First-principles data

Mg3PAs (space group Pmm2), +3% (001) biaxial strain / PET-OMat-S (machine-learned potential) / volume 24.3 Å3/atom
SiGe (space group C2/c), at 2 GPa / HSE06@PBE / computed electronic band gap 1.03 eV [expt.: Si0.5Ge0.5 (alloy, amorphous): optical gap 1.45 eV (film, hydrogenated a-Si,Ge:H, about 50 at.% Ge, glow discharge, Tauc plot)]
K2TaNbO6 (space group Pm), -1.5% (001) biaxial strain / PET-MAD-S 1.6 (machine-learned potential) / lowest optical-branch frequency at the BZ center (negative for an imaginary mode) 74.83 cm^-1
MnSb2Se2Te2, sheet / LDA (remark: doubtful: the gap is so narrow that the bands may be inverted) / effective mass of electrons 0.81 m0
YInGa2O6 (space group P-3m1) / GW (G0W0 from PBE) / computed minimum direct band gap 3.718 eV
V2Te3 (space group R-3), +1% biaxial strain in the (0001) plane / optB86b-vdW / mean density of states in a window of roughly ±0.2 eV centred on E_F 1.024 states/eV per atom / spin polarisation near the Fermi level 88.13 % / largest on-site spin moment 2.051 μ_B
ordered Si0.5Ge0.125Sn0.375 (space group P2) / r²SCAN / volume 25.5 Å3/atom
TiSi2C3 (space group P3m1) / PBEsol / volume 10.7 Å3/atom
MoSSe (space group P-6m2), -0.75% biaxial strain in the (0001) plane / GFN1-xTB (tight binding) (remark: doubtful: it relaxed to a cell whose proportions differ from the given one's by over 8%) / effective mass of electrons 0.82 m0
Al2InGaO6 (space group R3), P = 4 GPa / BLYP+D3 / volume 10.1 Å3/atom
Al5C3As (space group P63mc) / PET-MAD-S 1.6 (machine-learned potential) / c44 55.35 GPa
ordered GaP0.5Sb0.5 (space group P4/mmm) / PBE / mean density of states in a window of roughly ±0.2 eV centred on E_F 0.566 states/eV per atom
hafnium disulfide (HfS2) (space group Pa-3) / r²SCAN / computed minimum direct band gap 1.007 eV
AlB3As4 (space group P-43m), -4.5% (001) biaxial strain / PBEsol / strain energy E_s 50.03 meV/atom / average in-plane stress (tensile positive) -11.70 GPa
CoPd3Ge2 (space group Amm2) / PBE / magnetic moment 0.30 μB/atom
Ti2HfCN2 (space group P3m1), -4.5% (11-20) biaxial strain / PBE / computed electronic band gap 0.00 eV
GeSi2 (space group Cm), +2% uniaxial strain along [100] / PBEsol / strain energy E_s 3.614 meV/atom / uniaxial stress (tension positive) 2.772 GPa
BiPF10 (space group P-1), +1% biaxial strain in the (010) plane / PBE+D3(BJ) / strain energy E_s 0.066 meV/atom / average in-plane stress (tensile positive) 0.156 GPa
CsKH4SO5 (space group Cm) / PBE / enthalpy of formation -1.37 eV atom⁻¹
YSc3InN5 (space group Cm) / PET-OMat-S (machine-learned potential) / volume 12.5 Å3/atom
zinc telluride (ZnTe) / PBEsol / G_Hill 24.17 GPa / Young's modulus (Voigt–Reuss–Hill average) 62.58 GPa / c11 71.56 GPa / c12 40.24 GPa / c44 32.35 GPa [expt.: shear modulus 23.5 GPa, Young's modulus 61.1 GPa, C11 72.2 GPa (cubic), C12 41 GPa (sphalerite, single crystal), C44 31.15 GPa (cubic, single crystal, 298 K, constant E)]
HfTaTi2Si4 (space group Pmm2) / vdW-DF-cx (remark: doubtful) / enthalpy of formation -0.48 eV atom⁻¹
HfMoN2 (space group P-3m1), +1.6% (11-20) biaxial strain / r²SCAN / mean density of states in a window of roughly ±0.2 eV centred on E_F 0.276 states/eV per atom / Fermi-surface average of v_F 3.664 10⁵ m/s / strain energy E_s 11.11 meV/atom / average in-plane stress (tensile positive) 10.25 GPa
Mn3SnC (space group P-4m2) / MACE-MPA-0 (machine-learned potential) / volume 12.4 Å3/atom